Computed values

## NiPuBr6 (C2/m)
r2SCAN+U+rVV10 results
nearest neighbours (Ni–Br): 2.54 Å
nearest neighbours (Pu–Br): 2.72 Å

## C8H16N2O8S2 (P-1)
r2SCAN+rVV10 results
nearest neighbours (H–N): 1.03 Å
nearest neighbours (H–O): 1.06 Å
nearest neighbours (C–H): 1.09 Å
nearest neighbours (C–O): 1.22 Å
nearest neighbours (H–S): 1.35 Å